DFT results

crystal  case  theory  remark  result
α-cristobalite SiO2(101) with single silanols (one OH per surface Si) at 4.9 per nm²  reaction O-SiMe3* + AlMe2(OiPr) → O-AlMe(OiPr)* + SiMe4 (inhibitor's displacement; following O-H* + SiMe3(NMe2) → O-SiMe3* + HNMe2; the grafted Si is bonded to one O of the surface), cell cross-section 1.63 nm² parallel to the surface  HSE06-D3(BJ)//r2SCAN+rVV10  not checked against measurements; a higher saddle may lie on the way  activation barrier (from the adsorbed state) 2.04 eV; transition-state energy (relative to the separated reactants) 0.44 eV; reverse barrier (from the adsorbed products) 2.22 eV
F/Si(111) at a coverage of one F on every top-layer Si atom  etch step (*Si)3SiF + HCl(g) → (*Si)2SiClF + *SiH (HCl breaking the Si-Si back bond), computational cell spanning 1.15 nm² in the surface plane  rev-vdW-DF2//r2SCAN+rVV10  r2SCAN+rVV10 missed its lab check on barriers  activation barrier (from the adsorbed state) 1.68 eV; transition-state energy (relative to the separated reactants) 1.59 eV; reverse barrier 1.68 eV; overall barrier (largest rise from any state to a later one) 1.68 eV